1. S on Si's site near the interface of pseudomorphic Si0.75Ge0.25 on Si(001), 2.1 Å into the Si0.75Ge0.25 from interface 1, at a site bonded to 4 Si: HISS (remark: one site in one model; the same calculation in HSE06 missed its lab check) ε(+2/+1) − E_VBM, Si0.75Ge0.25 0.38 eV, ε(+1/0) − E_VBM, Si0.75Ge0.25 1.06 eV